Calculated properties

formula  system  theory  remark  result
SiCl3N(C(CH3)(NCH3))(CH3)* → Me-amd* + SiCl3* on the Co/Si-terminated CoSi2(110) surface  Me-amd: N,N'-dimethylacetamidinate  harmonic transition-state theory on r2SCAN+rVV10//rev-vdW-DF2  the same calculation in rev-vdW-DF2 missed its lab check on barriers; a lower, chelated state may have been missed; the saddle is mainly another motion than the bond's breaking  log10 k_fwd (s⁻¹) at 200 °C 5.8; log10 k_fwd (s⁻¹) at 300 °C 6.7; log10 k_fwd (s⁻¹) at 400 °C 7.3
the reaction SiCl3* → SiCl2* + Cl* on Rh(100)  -  harmonic transition-state theory on rev-vdW-DF2  this method missed its lab check on barriers  log10 k_fwd (s⁻¹) at 200 °C 11.9; log10 k_fwd (s⁻¹) at 300 °C 12.0; log10 k_fwd (s⁻¹) at 400 °C 12.0; log10 of the reverse rate constant in s⁻¹ at 300 °C, per site at unit coverages 3.7
the reaction Ir(CH2CHCH2)3* → Ir(CH2CHCH2)2(CH2CHCH)* + H* on Ir(111) precovered with 3.7 NH per nm²  1.61 nm² cell  harmonic transition-state theory on RPBE//rev-vdW-DF2  the layer rearranges into a lower form than its reference; counts from the reactant's rearranged layer; the top may be too high, as its layer is in a higher form than the reactant's; the search may have missed a lower arrangement of the layer; the barrier may be far too high, as the top wasn't joined to the reactant; the barrier may be too low, as DFT didn't follow the whole path; no saddle, as the path falls straight to the products; may be too fast, as any rise to the separated fragments isn't counted; the reactant is unbound in this method, so this means little  log10 k_fwd (s⁻¹) at 200 °C -2.4; log10 k_fwd (s⁻¹) at 300 °C 0.2; log10 k_fwd (s⁻¹) at 400 °C 2.1
conversion of adsorbed Hf(NH2)I3 to adsorbed Hf(HI)(NH)I2 on the Hf/N-terminated HfN(100) surface  -  harmonic transition-state theory on RPBE//rev-vdW-DF2  -  log10 k_fwd (s⁻¹) at 200 °C -10.7; log10 k_fwd (s⁻¹) at 300 °C -6.3; log10 k_fwd (s⁻¹) at 400 °C -3.2; log10 k_b(300 °C) in s⁻¹, backward reaction 10.0
SiClCH2CHCH2* dissociation to CH2CHCH2* and SiCl* on the mixed Ni/Si termination of NiSi(010) (b < a < c setting)  -  harmonic transition-state theory on rev-vdW-DF2  this method missed its lab check on barriers  log10 k_fwd (s⁻¹) at 200 °C 2.9; log10 k_fwd (s⁻¹) at 300 °C 4.7; log10 k_fwd (s⁻¹) at 400 °C 5.9; log10 of the reverse rate constant in s⁻¹ at 300 °C, per site at unit coverages 4.0
AlI3* dissociation to AlI2* and I* on the Al/Ni-terminated NiAl(110) surface at a preadsorbed CH2CHCH2 coverage of 3.2 nm⁻²  0.94 nm² of surface per periodic cell  harmonic transition-state theory on RPBE//rev-vdW-DF2  the layer rearranges into a higher form than its reference, and a lower one may exist; the surface itself rearranges; may be too fast, as any rise to the separated fragments isn't counted; the reactant is unbound in this method, so this means little  log10 k_fwd (s⁻¹) at 200 °C 7.7; log10 k_fwd (s⁻¹) at 300 °C 8.5; log10 k_fwd (s⁻¹) at 400 °C 9.1
reaction ZrCp2Cl2* + Si* → ZrCp2Cl* + SiCl* on Si-terminated ZrSi2(021) (axes c < a < b)  -  harmonic transition-state theory on r2SCAN+rVV10//rev-vdW-DF2  the same calculation in rev-vdW-DF2 missed its lab check on barriers; the barrier may be far too high, as the path may not begin at the reactant's lowest pose  log10 of the forward rate coefficient in s⁻¹ per surface site at 200 °C, for unit coverages of the reactants 4.7; log10 of the forward rate coefficient in s⁻¹ per surface site at 300 °C, for unit coverages of the reactants 6.1; log10 of the forward rate coefficient in s⁻¹ per surface site at 400 °C, for unit coverages of the reactants 7.0; log10 of the reverse rate constant in s⁻¹ at 300 °C, per site at unit coverages 5.8
elementary step CF2C(O)CHC(CF3)O* → CF3C(O)CHC(CF)O* + F* on the Al/Cu-terminated θ-CuAl2(101) surface  -  harmonic transition-state theory on rev-vdW-DF2  this method missed its lab check on barriers; the saddle has no imaginary mode on a rigid slab  log10 k_fwd (s⁻¹) at 200 °C 9.6; log10 k_fwd (s⁻¹) at 300 °C 10.0; log10 k_fwd (s⁻¹) at 400 °C 10.2; log10 of the reverse rate constant in s⁻¹ at 300 °C, per site at unit coverages -10.1
reaction Ni(CH2CHCH2)(Cp)* → Ni(cyclo[CCHCHCHCH])(CH2CHCH2)* + H* on Ni-terminated δ-Ni2Si(100) (axes b < a < c) precovered with 13.4 Si per nm²  1.05 nm² of surface per periodic cell  harmonic transition-state theory on r2SCAN+rVV10//rev-vdW-DF2  the same calculation in rev-vdW-DF2 missed its lab check on clean surfaces' barriers; the surface itself rearranges; DFT didn't follow the whole path; may be too fast, as any rise to the separated fragments isn't counted  log10 k_fwd (s⁻¹) at 200 °C 2.6; log10 k_fwd (s⁻¹) at 300 °C 4.4; log10 k_fwd (s⁻¹) at 400 °C 5.6; log10 of the fraction of gas-phase collisions with the surface that lead to reaction at 300 °C 0.0
bond-breaking step that turns adsorbed CH3CHCHC(CH3)O into adsorbed CH3CCHC(CH3)O plus hydrogen adatom on Al/Ru-terminated RuAl(110)  -  harmonic transition-state theory on r2SCAN+rVV10//rev-vdW-DF2  the same calculation in rev-vdW-DF2 missed its lab check on barriers; the slab's lower magnetic state isn't used  log10 k_fwd (s⁻¹) at 200 °C 10.0; log10 k_fwd (s⁻¹) at 300 °C 10.6; log10 k_fwd (s⁻¹) at 400 °C 11.0; log10 of the reverse rate constant in s⁻¹ at 300 °C, per site at unit coverages 7.3; log10 of the fraction of gas-phase collisions with the surface that lead to reaction at 300 °C 0.0
N2H4* → 2 NH2* on I-precovered Mo(110) (6.2 I/nm²)  1.12 nm² of surface per periodic cell  harmonic transition-state theory on RPBE//rev-vdW-DF2  only an estimate, as no saddle converged  log10 k_fwd (s⁻¹) at 200 °C 6.3; log10 k_fwd (s⁻¹) at 300 °C 7.6; log10 k_fwd (s⁻¹) at 400 °C 8.5; log10 of the reverse rate constant in s⁻¹ at 300 °C, per site at unit coverages -13.8
the reaction AlH2(dmap)* → AlH2* + dmap* on Al-terminated Ni2Al3(10-11)  dmap: 1-dimethylamino-2-propoxide  harmonic transition-state theory on RPBE//rev-vdW-DF2  the surface itself rearranges; the barrier may be too low, as DFT didn't follow the whole path; DFT didn't follow the whole path  log10 k_fwd (s⁻¹) at 200 °C -2.0; log10 k_fwd (s⁻¹) at 300 °C 0.7; log10 k_fwd (s⁻¹) at 400 °C 2.5; log10 of the reverse rate constant in s⁻¹ at 300 °C, per site at unit coverages 1.8; log10 of the fraction of gas-phase collisions with the surface that lead to reaction at 300 °C -6.8
Al(CH3CH(CH2)CH3)2(Cp)* → Al(CH3CH(CH2)CH3)2* + (Cp)* on the Al/Co-terminated CoAl(110) surface  -  harmonic transition-state theory on r2SCAN+rVV10//rev-vdW-DF2  the same calculation in rev-vdW-DF2 missed its lab check on barriers; an adsorbate's ring lies on the surface, and has nearly left its metal; the energy of spin polarization is rev-vdW-DF2's; the barrier may be too low, as DFT didn't follow the whole path; the slab's lower magnetic state isn't used  log10 k_fwd (s⁻¹) at 200 °C 5.3; log10 k_fwd (s⁻¹) at 300 °C 6.8; log10 k_fwd (s⁻¹) at 400 °C 7.9
splitting of surface-bound SiHI into surface-bound SiI and one hydrogen adatom on the silicon/titanium-terminated (131) face of C54 TiSi2 (a-axis shortest, c-axis longest)  -  harmonic transition-state theory on rev-vdW-DF2  this method missed its lab check on barriers  log10 k_fwd (s⁻¹) at 200 °C 9.8; log10 k_fwd (s⁻¹) at 300 °C 10.4; log10 k_fwd (s⁻¹) at 400 °C 10.8; log10 of the reverse rate constant in s⁻¹ at 300 °C, per site at unit coverages 9.8
the reaction SiCl2N(CH3)2* → N(CH3)2* + SiCl2* on Si/Ti-terminated Ti5Si3(0001)  -  harmonic transition-state theory on optB88-vdW//rev-vdW-DF2  the same calculation in rev-vdW-DF2 missed its lab check on barriers; the program warned about an electronic state  log10 k_fwd (s⁻¹) at 200 °C 0.1; log10 k_fwd (s⁻¹) at 300 °C 2.6; log10 k_fwd (s⁻¹) at 400 °C 4.3; log10 of the reverse rate constant in s⁻¹ at 300 °C, per site at unit coverages 0.5
reaction SiH3N(CH3)2* → N(CH3)2* + SiH3* on Si-terminated NiSi2(111) precovered with 3.5 N(CH3)2 per nm²  1.15 nm² of surface per periodic cell  harmonic transition-state theory on rev-vdW-DF2  this method missed its lab check on clean surfaces' barriers; the layer rearranges into a higher form than its reference, and a lower one may exist; may be too fast, as any rise to the separated fragments isn't counted  log10 k_fwd (s⁻¹) at 200 °C -6.0; log10 k_fwd (s⁻¹) at 300 °C -3.3; log10 k_fwd (s⁻¹) at 400 °C -1.4; log10 γ (reaction probability per gas-phase collision with the surface, no blocking by the layer, 300 °C) -15.6
reaction SiClN(C(CH3)(NCH3))(CH3)* ⟶ SiN(C(CH3)(NCH3))(CH3)* + Cl* on a ScSi(010) slab terminated by Sc and Si (cell axes ordered c < a < b)  -  harmonic transition-state theory on rev-vdW-DF2  this method missed its lab check on barriers; no saddle was found on the path  log10 k_fwd (s⁻¹) at 200 °C 12.9; log10 k_fwd (s⁻¹) at 300 °C 13.0; log10 k_fwd (s⁻¹) at 400 °C 13.1; log10 of the reverse rate constant in s⁻¹ at 300 °C, per site at unit coverages 3.0
reaction ZrHCp2Cl* → ZrCp2Cl* + H* on Al-terminated D023-ZrAl3(110)  -  harmonic transition-state theory on optB88-vdW//rev-vdW-DF2  the same calculation in rev-vdW-DF2 missed its lab check on barriers; an earlier saddle may be higher  log10 k_fwd (s⁻¹) at 200 °C 5.1; log10 k_fwd (s⁻¹) at 300 °C 6.3; log10 k_fwd (s⁻¹) at 400 °C 7.2; log10 of the reverse rate constant in s⁻¹ at 300 °C, per site at unit coverages 7.6
Si3H8(ads) → SiH3SiH2SiH2(ads) + H(ads) on TaSi2(10-12) (Si termination, Cl precoverage 9.2 nm⁻²)  1.53 nm² of surface per periodic cell  harmonic transition-state theory on r2SCAN+rVV10//rev-vdW-DF2  the same calculation in rev-vdW-DF2 missed its lab check on clean surfaces' barriers; the surface itself rearranges; an adsorbed state may be short-lived; it may split as it lands; the layer has a lower arrangement that the search missed; the layer rearranges into a higher form than its reference, and a lower one may exist; may include a further rebuilding of the surface; the layer is metastable; getting through the layer probably has a higher barrier  log10 k_fwd (s⁻¹) at 200 °C -0.4; log10 k_fwd (s⁻¹) at 300 °C 1.5; log10 k_fwd (s⁻¹) at 400 °C 2.9
the reaction CH3CH(CH3)OH* → CH3C(CH3)OH* + H* on Ru(0001) precovered with 1.3 hfac per nm²  1.59 nm² cell, hfac: hexafluoroacetylacetonate  harmonic transition-state theory on rev-vdW-DF2  this method missed its lab check on clean surfaces' barriers; may be too fast, as any rise to the separated fragments isn't counted  log10 k_fwd (s⁻¹) at 200 °C 4.3; log10 k_fwd (s⁻¹) at 300 °C 5.8; log10 k_fwd (s⁻¹) at 400 °C 6.8
surface reaction SiH4(a) → SiH3(a) + H(a) on the Si termination of Mo3Si(110) in the presence of 17.7 preadsorbed Si atoms per nm²  1.35 nm² of surface per periodic cell  harmonic transition-state theory on RPBE//rev-vdW-DF2  the saddle has no imaginary mode on a rigid slab; the search may have missed a lower arrangement of the layer; the reactant is unbound in this method, so this means little  log10 k_fwd (s⁻¹) at 200 °C 2.1; log10 k_fwd (s⁻¹) at 300 °C 3.6; log10 k_fwd (s⁻¹) at 400 °C 4.6
reaction Si2H6* → SiH3SiH2* + H* on Si-terminated PtSi(011) (axes b < a < c) precovered with 4.4 PF3 per nm²  1.58 nm² of surface per periodic cell  harmonic transition-state theory on RPBE//rev-vdW-DF2  the layer rearranges into a lower form than its reference; the layer has a lower arrangement that the search missed; the barrier may be too high, as the path starts above the reactants' lowest state; counts from the reactant's rearranged layer; the top may be too high, as its layer is in a higher form than the reactant's; the search may have missed a lower arrangement of the layer; the reactant is unbound in this method, so this means little  log10 k_fwd (s⁻¹) at 200 °C -11.6; log10 k_fwd (s⁻¹) at 300 °C -7.6; log10 k_fwd (s⁻¹) at 400 °C -4.8
formation of Mo(HCl)(NH2)Cl4* from Mo(NH3)Cl5* on the Mo/N-terminated (001) surface of β-Mo2N  -  harmonic transition-state theory on r2SCAN+rVV10//rev-vdW-DF2  the same calculation in rev-vdW-DF2 missed its lab check on barriers; may include the slab's own magnetism; only an estimate, as no saddle converged  log10 k_fwd (s⁻¹) at 200 °C -1.4; log10 k_fwd (s⁻¹) at 300 °C 1.0; log10 k_fwd (s⁻¹) at 400 °C 2.8; log10 k_b(300 °C) in s⁻¹, backward reaction 10.6
the reaction TaF5* → TaF4* + F* on Al-terminated Al3Ta(110) precovered with 17.2 Al per nm²  1.4 nm² cell  harmonic transition-state theory on r2SCAN+rVV10//rev-vdW-DF2  the same calculation in rev-vdW-DF2 missed its lab check on clean surfaces' barriers; may be too fast, as any rise to the separated fragments isn't counted  log10 k_fwd (s⁻¹) at 200 °C 9.0; log10 k_fwd (s⁻¹) at 300 °C 9.6; log10 k_fwd (s⁻¹) at 400 °C 10.0; log10 of the fraction of gas-phase collisions with the surface that lead to reaction at 300 °C 0.0
the reaction W(C6H6)* → W(cyclo[CCHCHCHCHCH])* + H* on W(110)  -  harmonic transition-state theory on rev-vdW-DF2  this method missed its lab check on barriers; an adsorbate's ring lies on the surface, and has nearly left its metal  log10 k_fwd (s⁻¹) at 200 °C 5.7; log10 k_fwd (s⁻¹) at 300 °C 7.1; log10 k_fwd (s⁻¹) at 400 °C 8.0; log10 of the reverse rate constant in s⁻¹ at 300 °C, per site at unit coverages 1.5
Langmuir–Hinshelwood step Ni(tmeda)Cl2* + B* → Ni(tmeda)Cl* + BCl* on Ni(111)  tmeda: tetramethylethylenediamine  harmonic transition-state theory on rev-vdW-DF2  this method missed its lab check on barriers; the path may rise further; only an estimate, as no saddle converged  log10 of the forward rate coefficient in s⁻¹ per surface site at 200 °C, for unit coverages of the reactants 11.2; log10 of the forward rate coefficient in s⁻¹ per surface site at 300 °C, for unit coverages of the reactants 11.3; log10 of the forward rate coefficient in s⁻¹ per surface site at 400 °C, for unit coverages of the reactants 11.4; log10 of the reverse rate constant in s⁻¹ at 300 °C, per site at unit coverages -2.8
HfSi(210) surface reaction SiCl2F* → SiClF* + Cl* (Si-terminated slab, cell edges b < c < a)  -  harmonic transition-state theory on optB88-vdW//rev-vdW-DF2  the same calculation in rev-vdW-DF2 missed its lab check on barriers  log10 k_fwd (s⁻¹) at 200 °C 12.0; log10 k_fwd (s⁻¹) at 300 °C 12.2; log10 k_fwd (s⁻¹) at 400 °C 12.3; log10 of the reverse rate constant in s⁻¹ at 300 °C, per site at unit coverages 11.0
surface reaction iPr-amd(ads) + H2O2(ads) → HiPr-amd(ads) + OOH(ads) on Co(0001)  HiPr-amd: N,N'-diisopropylacetamidine, iPr-amd: N,N'-diisopropylacetamidinate  harmonic transition-state theory on RPBE//rev-vdW-DF2  the path may rise further; only an estimate, as no saddle converged; a reactant or product has no intact minimum; further bonds break past the saddle  log10 of the forward rate coefficient in s⁻¹ per surface site at 200 °C, for unit coverages of the reactants 2.6; log10 of the forward rate coefficient in s⁻¹ per surface site at 300 °C, for unit coverages of the reactants 4.0; log10 of the forward rate coefficient in s⁻¹ per surface site at 400 °C, for unit coverages of the reactants 5.0
the reaction AlF2* → AlF* + F* on Pt(111)  -  harmonic transition-state theory on r2SCAN+rVV10//rev-vdW-DF2  the same calculation in rev-vdW-DF2 missed its lab check on barriers  log10 k_fwd (s⁻¹) at 200 °C -4.2; log10 k_fwd (s⁻¹) at 300 °C -1.3; log10 k_fwd (s⁻¹) at 400 °C 0.7; log10 of the reverse rate constant in s⁻¹ at 300 °C, per site at unit coverages 11.1
the reaction SiHF2* → SiF2* + H* on Mo/Si-terminated tetragonal MoSi2(110)  -  harmonic transition-state theory on optB88-vdW//rev-vdW-DF2  the same calculation in rev-vdW-DF2 missed its lab check on barriers; the saddle has no imaginary mode on a rigid slab; the saddle is mainly another motion than the bond's breaking  log10 k_fwd (s⁻¹) at 200 °C 10.3; log10 k_fwd (s⁻¹) at 300 °C 10.8; log10 k_fwd (s⁻¹) at 400 °C 11.1; log10 of the reverse rate constant in s⁻¹ at 300 °C, per site at unit coverages 9.3